First-principles data

According to r2SCAN+U+rVV10, CoBrCl [I212121] has a volume of 26.6 Å3/atom. According to DFT (r2SCAN), MnRuO4 [I41md] has a largest local moment of 2.47 μB, a spontaneous magnetization of 0.00 T and a Fermi-level spin polarization magnitude of 0.0 %. According to DFT (PBE), Y4Ir2CuBr2 [I4/mmm] has a magnetic moment of 0.00 μB/atom. According to DD-r2SCANH with spin-orbit coupling, Rb2NaTlF6 [Fm-3m] has a calculated bandgap of 8.95 eV. At the DFT (r2SCAN) level, Rb3NiO4 [I-42m] shows a magnetic moment of 0.00 μB/atom. According to DFT (r2SCAN), K2Mn4SnTe3 [Amm2] has a magnetic moment of 0.00 μB/atom. At the r2SCAN+rVV10 level, Li2MgSiSe4 [P-42c] shows an E_form of -1.09 eV per atom. At the constrained RPA (on r2SCAN's bands without spin) level, elpasolite Rb2KFeF6 (bands: r2scan) shows a cRPA Hubbard U for the frontier d bands of 6.9 eV, an on-site exchange interaction J of the frontier d bands in the constrained random-phase approximation of 0.55 eV, a correlation strength U/W of the frontier d bands from constrained RPA of 2.68 and an interionic electron-transfer cost normalised to the hopping-induced spread of the orbitals of 58.32. At the hybrid DFT (HSE06) level, Li2SrTiO4 [Ama2] shows a calculated direct band gap of 6.39 eV. At the DFT (r2SCAN) level, Zr5O8Se2 [I-4m2] shows a density ρ of 6.51 g/cc, an E_hull (compound itself excluded from the hull) of 59 meV atom⁻¹ and a cohesive energy Ec of 7.00 eV per atom. At the DFT (r2SCAN) level, NaBe4P3 [P-3m1] shows a density ρ of 2.16 g/cc, an E_hull (compound itself excluded from the hull) of 29 meV atom⁻¹ and a cohesive energy Ec of 3.70 eV per atom. According to DFT (PBE), La2MgPdO6 [P21/c] has a calculated bandgap of 1.62 eV.